First-principles data

| Crystal | Space group | Method | Remark | B/G | Longitudinal sound velocity [km/s] | S-wave velocity VS [km/s] | Debye sound velocity vD [km/s] | TD [K] | κ_min [W/mK] |
|---|---|---|---|---|---|---|---|---|---|
| Ba3NiSb2O9 | P-3m1 | r²SCAN+U | - | 1.61 | 6.08 | 3.55 | 3.93 | 491 | 1.3 |
| rhombohedral Pd4Ga3Si | R3, No. 146 | DFT (r2SCAN) | metallic, and in good metals electrons carry most of the heat | 2.39 | 4.91 | 2.55 | 2.85 | 348 | 0.93 |
| monoclinic KFe4HC13O13 | Cc, No. 9 | r²SCAN+rVV10 | - | 2.12 | 3.33 | 1.79 | 2.00 | 248 | 0.67 |
| monoclinic Ba2BiV3O11 | P21/c, No. 14 | DFT (r2SCAN) | - | 2.63 | 4.30 | 2.16 | 2.42 | 289 | 0.77 |
| monoclinic Ca2Fe2As2N | C2/m, No. 12 | DFT (r2SCAN) | - | 1.76 | 5.08 | 2.89 | 3.21 | 367 | 0.89 |
| monoclinic La6As2P3Te | C2/m, No. 12 | r²SCAN+rVV10 | metallic, and in good metals electrons carry most of the heat | 1.67 | 4.81 | 2.78 | 3.08 | 298 | 0.61 |
| orthorhombic La2CoB10 | Pbam, No. 55 | DFT (r2SCAN) | metallic, and in good metals electrons carry most of the heat | 1.17 | 8.61 | 5.44 | 5.99 | 816 | 2.3 |
| hexagonal Mg14CuGa | P-6m2, No. 187 | DFT (r2SCAN) | metallic, and in good metals electrons carry most of the heat | 1.77 | 5.72 | 3.25 | 3.61 | 390 | 0.90 |
| monoclinic Fe2InO4 | C2/m, No. 12 | r²SCAN+U | - | 3.06 | 6.56 | 3.13 | 3.52 | 457 | 1.4 |
| hexagonal Ca3V2O3S4 | P63, No. 173 | DFT (r2SCAN) | - | 3.57 | 5.18 | 2.34 | 2.64 | 301 | 0.80 |
| orthorhombic LaO(O2) | Cmcm, No. 63 | DFT (r2SCAN) | - | 2.58 | 5.07 | 2.56 | 2.87 | 360 | 1.0 |
| orthorhombic Ni2CrSe4 | Imma, No. 74 | DFT (r2SCAN) | metallic, and in good metals electrons carry most of the heat | 2.25 | 4.36 | 2.30 | 2.57 | 289 | 0.71 |